Task: estimate the PBE result for KYS2 in R-3m.
Answer: Hill shear modulus 27.87 GPa, E_Hill 68.87 GPa, second-order elastic constant C11 90.72 GPa, second-order elastic constant C12 24.37 GPa and second-order elastic constant C13 22.56 GPa

Q: What does MACE-MPA-0 (machine-learned potential) give for AgAuHg2 in Pmm2, #25?
A: The Hill shear modulus is 9.69 GPa, the E_Hill is 27.80 GPa, the Hill-averaged Poisson ratio is 0.435, the polycrystalline longitudinal sound velocity is 2.412 km s⁻¹, the S-wave velocity of the polycrystalline material is 0.818 km s⁻¹ and the Debye temperature from elastic constants is 101.6 K.

Task: estimate the EAM (force field) result for CoFeNi2 in Pmma, #51.
Answer: Hill shear modulus 63.93 GPa, E_Hill 169.2 GPa, Hill-averaged Poisson ratio 0.323, polycrystalline longitudinal sound velocity 5.322 km s⁻¹, S-wave velocity of the polycrystalline material 2.720 km s⁻¹ and Debye temperature from elastic constants 406.1 K

Q: What does PET-OMat-S (machine-learned potential) give for PbS2Zn in P4/mmm, #123?
A: The Hill shear modulus is 28.77 GPa, the E_Hill is 73.11 GPa, the second-order elastic constant C11 is 89.96 GPa, the second-order elastic constant C12 is 47.11 GPa, the second-order elastic constant C13 is 22.55 GPa and the second-order elastic constant C33 is 114.2 GPa.